Simulation summary

lutetium bromide (Lu2Br5) in P21/m (-3% uniaxial strain along [010]) was studied in HISS (remark: doubtful: the average over energy may be far from the value at the Fermi level itself, and can even change the other way), where its D(E) averaged from about 0.4 eV below to about 0.4 eV above EF equals 0.338 states/eV per atom.
Si2HCl5 in P21/c (+2.4% uniaxial strain along [001]) was studied in DFT (LDA), where its theoretical band gap Eg equals 4.73 eV.
strontium bismuth sulfide (Sr2Bi2S7) in Imma (at 8 GPa) was studied in PET-OMat-S (machine-learned potential), where its mean atomic volume equals 23.6 Å3/atom.
Within MACE-MPA-0 (machine-learned potential), Sc6CSb in R-3 (remark: doubtful) is found to have a Hill-averaged shear modulus GH of 35.25 GPa, a Hill Young's modulus EH of 89.90 GPa, a c11 of 111.2 GPa, a c12 of 54.99 GPa, a c13 of 33.70 GPa and a c33 of 132.4 GPa.
intermetallic YbCo2Ga2 in I4/mmm (-1% biaxial strain in the (001) plane) was studied in DFT (PBEsol), where its mean atomic volume equals 15.4 Å3/atom.
Zr2FeCoNi2GaAl in Pmm2 was studied in DFT (r2SCAN), where its crystal density equals 7.537 g/cm3, its average nearest-neighbor distance equals 2.624 angstrom, its lattice parameter a equals 4.300 angstrom, its b-axis length equals 4.305 angstrom, its lattice constant c equals 6.087 angstrom and its average of the 8 shortest interatomic distances from the Zr site equals 2.635 angstrom.
vacancy-ordered double perovskite Rb2SeBr6 in Fm-3m (+2.4% uniaxial strain along [111]) was studied in DD-r²SCANH, where its theoretical smallest valence-to-conduction band gap at the same k-point equals 3.653 eV.
Within hybrid DFT (HSE06), Mg2GeO4 (magnesium orthogermanate) in Cmc21 is found to have a crystal density of 4.701 g/cm3, an average nearest-neighbor distance of 1.921 angstrom, a lattice parameter a of 2.854 angstrom, a b-axis length of 9.587 angstrom, a lattice constant c of 9.565 angstrom and an average of the 6 shortest interatomic distances from the Ge site of 1.914 angstrom. Experiment gives Mg2GeO4 (olivine, Pnma) a density of 4.029 g/cm³ (single crystal, 298 K).
RbAg2TlSe2 in P-3m1 was studied in PET-OMat-S (machine-learned potential), where its bulk modulus K equals 28 GPa.
PbZn3SSe3 in Pmm2 (+1.5% uniaxial strain along [010]) was studied in DFT (PBEsol), where its mean atomic volume equals 24.7 Å3/atom.
C10H8N2Te2 in P21/c was studied in rVV10, where its mean atomic volume equals 12.3 Å3/atom.
Within DFT (r2SCAN), intermetallic V3Ag2 in I4/mmm (on the lattice of Ti3Ag2) is found to have a bulk modulus K of 56 GPa.
BaCaAsH in P63mc (on the lattice of BaCaPH) was studied in DFT (r2SCAN), where its average nearest-neighbor distance equals 2.547 angstrom and its average of the 3 shortest interatomic distances from the As site equals 2.844 angstrom.
1T-niobium(IV) selenide was studied in rev-vdW-DF2, where its D(E) averaged from about 0.2 eV below to about 0.2 eV above EF equals 0.581 states/eV per atom, its average Fermi velocity equals 4.807 10⁵ m/s, its Hill-averaged shear modulus GH equals 31.59 GPa, its Hill Young's modulus EH equals 76.74 GPa, its relative energy vs. the 2H polytype equals 19.68 meV atom⁻¹ and its Poisson's ratio from the Hill-averaged bulk and shear moduli equals 0.214.
cobalt platinum nickel silicide (CoPtNiSi6) in P3m1 was studied in vdW-DF-cx (remark: doubtful: it includes the strain energy of another functional's geometry), where its enthalpy of formation equals -0.42 eV/atom.
magnesium lithium tin sulfide (MgLi2SnS4) in P-42m was studied in hybrid DFT (HSE06), where its theoretical band gap Eg equals 2.99 eV.